Ba2ZnWO6 (Fm-3m); GGA-PBEsol; onset of strong absorption (10 per μm): 3.367 eV; reflectance at 589 nm: 18.50 %; refractive index at 589 nm: 2.509; extinction coefficient at 589 nm: 0.000; refractive index at 193 nm: 2.244; extinction coefficient at 193 nm: 0.851
CsSrBi (P4/nmm, No. 129); HSE; onset of strong absorption (10 per μm): 2.298 eV; reflectance at 589 nm: 26.72 %; refractive index at 589 nm: 3.119; extinction coefficient at 589 nm: 0.245; refractive index at 193 nm: 0.935; extinction coefficient at 193 nm: 1.082
TlVF8 (Amm2, No. 38); GW (G0W0 from r²SCAN); onset of strong absorption (10 per μm): 5.665 eV; reflectance at 589 nm: 6.747 %; refractive index at 589 nm: 1.702; extinction coefficient at 589 nm: 0.000; refractive index at 193 nm: 2.415; extinction coefficient at 193 nm: 0.768
Ag2CaSiS4 (Pmn21, No. 31), +3% biaxial strain in the (001) plane, other dimensions held; HSE; onset of strong absorption (10 per μm): 4.109 eV; reflectance at 589 nm: 15.66 %; refractive index at 589 nm: 2.310; extinction coefficient at 589 nm: 0.000; refractive index at 193 nm: 2.272; extinction coefficient at 193 nm: 1.270
ordered SnSe0.5Te0.5 (Cm, No. 8); r²SCAN+rVV10; onset of strong absorption (10 per μm): 1.283 eV; reflectance at 589 nm: 55.06 %; refractive index at 589 nm: 4.936; extinction coefficient at 589 nm: 2.950; refractive index at 193 nm: 0.999; extinction coefficient at 193 nm: 1.945
CdZnPbO4 (P2/m), on the lattice of CdZnSnO4; HSE; onset of strong absorption (10 per μm): 3.163 eV; reflectance at 589 nm: 15.65 %; refractive index at 589 nm: 2.309; extinction coefficient at 589 nm: 0.015; refractive index at 193 nm: 2.278; extinction coefficient at 193 nm: 0.632
Ga2PN (Amm2, No. 38); mTASK; onset of strong absorption (10 per μm): 2.732 eV; reflectance at 589 nm: 23.92 %; refractive index at 589 nm: 2.898; extinction coefficient at 589 nm: 0.204; refractive index at 193 nm: 2.382; extinction coefficient at 193 nm: 2.530
Ga5H9 (I4mm, No. 107), at 2 GPa; GW (G0W0 from PBEsol); onset of strong absorption (10 per μm): 4.015 eV; reflectance at 589 nm: 15.18 %; refractive index at 589 nm: 2.276; extinction coefficient at 589 nm: 0.000; refractive index at 193 nm: 1.853; extinction coefficient at 193 nm: 1.671
BaZrV2O8 (P-3m1); TASK; onset of strong absorption (10 per μm): 4.302 eV; reflectance at 589 nm: 10.91 %; refractive index at 589 nm: 1.987; extinction coefficient at 589 nm: 0.000; refractive index at 193 nm: 1.765; extinction coefficient at 193 nm: 1.140
LiAlSe2 (Fdd2, No. 43); LDA; onset of strong absorption (10 per μm): 3.793 eV; reflectance at 589 nm: 19.27 %; refractive index at 589 nm: 2.565; extinction coefficient at 589 nm: 0.000; refractive index at 193 nm: 2.181; extinction coefficient at 193 nm: 1.971
ordered CuBS1.5Se0.5 (Pc, No. 7); GGA-PBEsol; onset of strong absorption (10 per μm): 2.725 eV; reflectance at 589 nm: 30.93 %; refractive index at 589 nm: 3.506; extinction coefficient at 589 nm: 0.035; refractive index at 193 nm: 2.717; extinction coefficient at 193 nm: 1.587
stannite Cu2ZnGeS4; GGA-PBEsol; onset of strong absorption (10 per μm): 1.524 eV; reflectance at 589 nm: 26.71 %; refractive index at 589 nm: 2.964; extinction coefficient at 589 nm: 0.681; refractive index at 193 nm: 2.451; extinction coefficient at 193 nm: 1.944 [experimental value: Cu2ZnGeS4 (phase not stated): refractive index = 2.65 (at 886 nm, at photon energy 1.4 eV)]
BaAl2HfO6 (R-3); DD-r²SCANH; onset of strong absorption (10 per μm): 8.149 eV; reflectance at 589 nm: 6.373 %; refractive index at 589 nm: 1.675; extinction coefficient at 589 nm: 0.000; refractive index at 193 nm: 1.854; extinction coefficient at 193 nm: 0.000
Ba2Lu2O5 (C2/m, No. 12); r²SCAN; onset of strong absorption (10 per μm): 4.708 eV; reflectance at 589 nm: 11.51 %; refractive index at 589 nm: 2.027; extinction coefficient at 589 nm: 0.000; refractive index at 193 nm: 2.470; extinction coefficient at 193 nm: 0.848
BaAl2TiO6 (R-3); TASK; onset of strong absorption (10 per μm): 4.463 eV; reflectance at 589 nm: 8.358 %; refractive index at 589 nm: 1.813; extinction coefficient at 589 nm: 0.000; refractive index at 193 nm: 1.839; extinction coefficient at 193 nm: 0.344
Pb3GeSe4 (I4/mmm); evGW@r²SCAN; onset of strong absorption (10 per μm): 1.494 eV; reflectance at 589 nm: 52.42 %; refractive index at 589 nm: 5.629; extinction coefficient at 589 nm: 1.839; refractive index at 193 nm: 0.774; extinction coefficient at 193 nm: 1.566
SrPbZn2O2S2 (P3m1), +1.2% uniaxial strain along [11-20]; HSE; onset of strong absorption (10 per μm): 4.018 eV; reflectance at 589 nm: 17.06 %; refractive index at 589 nm: 2.407; extinction coefficient at 589 nm: 0.000; refractive index at 193 nm: 2.337; extinction coefficient at 193 nm: 1.495
HfPtS3Te (P3m1, No. 156), +1.5% uniaxial strain along [0001]; HSE; onset of strong absorption (10 per μm): 1.757 eV; reflectance at 589 nm: 40.64 %; refractive index at 589 nm: 3.786; extinction coefficient at 589 nm: 1.615; refractive index at 193 nm: 2.558; extinction coefficient at 193 nm: 1.897
LaSO (Cmce, No. 64); r²SCAN+rVV10; onset of strong absorption (10 per μm): 3.704 eV; reflectance at 589 nm: 18.22 %; refractive index at 589 nm: 2.490; extinction coefficient at 589 nm: 0.000; refractive index at 193 nm: 2.285; extinction coefficient at 193 nm: 1.242
BaPb2Te3 (P-3m1), -1% biaxial strain in the (0001) plane; GW (G0W0 from HSE06); onset of strong absorption (10 per μm): 2.536 eV; reflectance at 589 nm: 37.05 %; refractive index at 589 nm: 4.111; extinction coefficient at 589 nm: 0.025; refractive index at 193 nm: 0.850; extinction coefficient at 193 nm: 1.361
AuCl3 (P21/c, No. 14); evGW0@r²SCAN; onset of strong absorption (10 per μm): 3.884 eV; reflectance at 589 nm: 12.93 %; refractive index at 589 nm: 2.123; extinction coefficient at 589 nm: 0.000; refractive index at 193 nm: 2.304; extinction coefficient at 193 nm: 1.517
Sn3PbO8 (Pm, No. 6); LDA; onset of strong absorption (10 per μm): 2.295 eV; reflectance at 589 nm: 19.77 %; refractive index at 589 nm: 2.531; extinction coefficient at 589 nm: 0.390; refractive index at 193 nm: 2.187; extinction coefficient at 193 nm: 0.556
YbFCl (P4/nmm, No. 129); GGA-PBEsol; onset of strong absorption (10 per μm): 7.036 eV; reflectance at 589 nm: 9.737 %; refractive index at 589 nm: 1.907; extinction coefficient at 589 nm: 0.000; refractive index at 193 nm: 2.361; extinction coefficient at 193 nm: 0.013
NaLiRaSnSe4 (I-4); HSE; onset of strong absorption (10 per μm): 3.556 eV; reflectance at 589 nm: 16.40 %; refractive index at 589 nm: 2.361; extinction coefficient at 589 nm: 0.000; refractive index at 193 nm: 2.290; extinction coefficient at 193 nm: 1.639
Zn3Se2Te (I-4m2, No. 119), +1% uniaxial strain along [100]; HSE; onset of strong absorption (10 per μm): 3.523 eV; reflectance at 589 nm: 21.14 %; refractive index at 589 nm: 2.702; extinction coefficient at 589 nm: 0.018; refractive index at 193 nm: 2.496; extinction coefficient at 193 nm: 2.503
Ba2ScBiSn2O9 (Cmmm, No. 65); HSE; onset of strong absorption (10 per μm): 4.149 eV; reflectance at 589 nm: 14.62 %; refractive index at 589 nm: 2.238; extinction coefficient at 589 nm: 0.000; refractive index at 193 nm: 1.944; extinction coefficient at 193 nm: 1.133
Hf2SnS4Se2 (P3m1, No. 156); rev-vdW-DF2; onset of strong absorption (10 per μm): 1.728 eV; reflectance at 589 nm: 40.26 %; refractive index at 589 nm: 3.994; extinction coefficient at 589 nm: 1.341; refractive index at 193 nm: 1.933; extinction coefficient at 193 nm: 2.520
Sr4GeSeBr2 (P2/m, No. 10), on the lattice of Sr4GeSeI2; HSE; onset of strong absorption (10 per μm): 1.761 eV; reflectance at 589 nm: 24.34 %; refractive index at 589 nm: 2.671; extinction coefficient at 589 nm: 0.802; refractive index at 193 nm: 1.776; extinction coefficient at 193 nm: 0.977
AgCoS2 (P63/mmc, No. 194); GGA-PBEsol; onset of strong absorption (10 per μm): 0.961 eV; reflectance at 589 nm: 44.37 %; refractive index at 589 nm: 3.958; extinction coefficient at 589 nm: 1.969; refractive index at 193 nm: 1.697; extinction coefficient at 193 nm: 1.367
Sr2GeS3 (C2/c); rSCAN; onset of strong absorption (10 per μm): 2.975 eV; reflectance at 589 nm: 22.10 %; refractive index at 589 nm: 2.774; extinction coefficient at 589 nm: 0.000; refractive index at 193 nm: 1.623; extinction coefficient at 193 nm: 1.332
BeCu2GeS4 (I-4), -1.5% biaxial strain in the (001) plane; GGA-PBEsol; onset of strong absorption (10 per μm): 1.676 eV; reflectance at 589 nm: 29.90 %; refractive index at 589 nm: 2.933; extinction coefficient at 589 nm: 1.126; refractive index at 193 nm: 2.481; extinction coefficient at 193 nm: 1.722
Al2SiO5 (Pnnm), at 16 GPa; GGA-PBEsol; onset of strong absorption (10 per μm): 7.484 eV; reflectance at 589 nm: 6.827 %; refractive index at 589 nm: 1.707; extinction coefficient at 589 nm: 0.000; refractive index at 193 nm: 1.932; extinction coefficient at 193 nm: 0.048 [experimental value: Al2SiO5 (andalusite, Pnnm) at ambient pressure: refractive index = 1.638 (at 589 nm, mean over optical directions)]